tBuNHNH2 adsorbed on bare Cu(111), coverage 1.14 per nm², intact by r²SCAN+rVV10 → adsorbate charge state from Bader charge analysis (net charge, electron gain negative) 0.09 e, adsorption-induced work function change -1.83 eV
PH3 adsorbed on bare bixbyite Y2O3(111), coverage 0.52 per nm², intact by r²SCAN+rVV10 → adsorbate charge state from Bader charge analysis (net charge, electron gain negative) -0.01 e, adsorbate-induced shift of the vacuum level -0.17 eV
HfCl₄ adsorption on the bare tetragonal-phase SrTiO₃(001) slab, TiO₂ termination, coverage 0.83 per nm², intact by r²SCAN+rVV10 (remark: the real surface's reconstruction is left out) → adsorbate charge state from Bader charge analysis (net charge, electron gain negative) -0.02 e, adsorbate-induced shift of the vacuum level 1.23 eV
adsorbed HCO on Al-terminated Al₃Ta(110) by rev-vdW-DF2 → sum of net atomic Bader charges over the adsorbate -1.88 e, Δφ on adsorption at 1.4 nm² per adsorbate -0.01 eV, upper end of the adsorbate's harmonic vibrational spectrum 2972 cm⁻¹
SiMe3(NHSiMe3) adsorbed on amorphous InGaZnO4 with 6.9 OH per nm², coverage 0.86 per nm², intact by r²SCAN+rVV10 (remark: one small patch, and a learned potential made the glass; the surface is metastable, as it has a lower form) → adsorbate charge state from Bader charge analysis (net charge, electron gain negative) 0.07 e, adsorbate-induced shift of the vacuum level -0.34 eV
HF at the mono-H-terminated Si(110) surface, one H per topmost Si, coverage 0.80 per nm², intact by r²SCAN+rVV10 → adsorbate charge state from Bader charge analysis (net charge, electron gain negative) -0.04 e, adsorbate-induced shift of the vacuum level 0.37 eV
H₂Se on an a-SiO₂ surface with an OH density of 4.1 nm⁻², coverage 0.69 per nm², intact by r²SCAN+rVV10 (remark: one small patch, and a learned potential made the glass; the surface is metastable, as it has a lower form) → adsorbate charge state from Bader charge analysis (net charge, electron gain negative) 0.07 e, adsorbate-induced shift of the vacuum level 0.07 eV
NH adsorbed on Rh(111) precovered with 7.9 NH per nm², 1.01 nm² cell by rev-vdW-DF2 → sum of net atomic Bader charges over the adsorbate -0.51 e, work function change upon adsorption, ΔΦ -0.15 eV, upper end of the adsorbate's harmonic vibrational spectrum 3298 cm⁻¹
MeSO3H adsorbed on bare α-MoO3(010), coverage 0.77 per nm², intact by r²SCAN+rVV10 → adsorbate charge state from Bader charge analysis (net charge, electron gain negative) 0.01 e, adsorbate-induced shift of the vacuum level -0.33 eV
Ru(Me-amd)2(CO)2 adsorbed on Ru(0001) precovered with 10.1 H per nm², 1.59 nm² cell, Me-amd: N,N'-dimethylacetamidinate by rev-vdW-DF2 (remark: the search may have missed a lower arrangement of the layer) → sum of net atomic Bader charges over the adsorbate -0.83 e, work function change upon adsorption, ΔΦ -1.50 eV, upper end of the adsorbate's harmonic vibrational spectrum 3052 cm⁻¹
EtNH2 adsorbed on amorphous Al2O3 with 7.2 OH per nm², coverage 0.90 per nm², intact by r²SCAN+rVV10 (remark: one small patch, and a learned potential made the glass; the surface is metastable, as it has a lower form) → adsorbate charge state from Bader charge analysis (net charge, electron gain negative) 0.03 e, adsorbate-induced shift of the vacuum level -0.79 eV
Ge(100)-(2×1) with one OH and one H on each dimer (OH all on the same side of the row) and adsorbed NH₂, coverage 0.78 per nm², intact by r²SCAN+rVV10 (remark: at best metastable, as a reacted form is lower in r2SCAN+rVV10; a bond of the surface opens) → adsorbate charge state from Bader charge analysis (net charge, electron gain negative) -0.50 e, adsorbate-induced shift of the vacuum level -0.09 eV, absolute value of the Hirshfeld magnetic moment on the adsorbate 0.01 Bohr magnetons
OH on clean Ta(110), coverage 0.81 per nm², intact by r²SCAN+rVV10 (remark: at best metastable, as a reacted form is lower in r2SCAN+rVV10) → adsorbate charge state from Bader charge analysis (net charge, electron gain negative) -0.73 e, adsorption-induced work function change -0.39 eV, absolute value of the Hirshfeld magnetic moment on the adsorbate 0.00 Bohr magnetons
atomic Br adsorbed on a-HfO₂ with 6.7 OH nm⁻², coverage 0.84 per nm² by r²SCAN+rVV10 (remark: the gap nearly closes, so it's sensitive to the cell and method; one small patch, and a learned potential made the glass) → adsorbate charge state from Bader charge analysis (net charge, electron gain negative) -0.74 e, adsorbate-induced shift of the vacuum level 0.98 eV, absolute value of the Hirshfeld magnetic moment on the adsorbate 0.00 Bohr magnetons
CHCCHCCH adsorbate on Mo(321) by rev-vdW-DF2 → sum of net atomic Bader charges over the adsorbate -2.15 e, Δφ on adsorption at 1.11 nm² per adsorbate -0.21 eV, upper end of the adsorbate's harmonic vibrational spectrum 2993 cm⁻¹
BCl₃ adsorbed on the clean GaN(10-10) surface, coverage 1.01 per nm², intact by r²SCAN+rVV10 (remark: at best metastable, as a reacted form is lower in r2SCAN+rVV10) → adsorbate charge state from Bader charge analysis (net charge, electron gain negative) 0.03 e, adsorbate-induced shift of the vacuum level -0.55 eV